Computed values

HSE06 run on tetragonal As2 Bi1 Hg4 K1 in P4mm (remark: doubtful: it includes the strain energy of another functional's geometry) finished: ΔE_mix vs. P4/mmm KHg₄Bi₃ and P4/mmm KHg₄As₃ = 28.36 meV/atom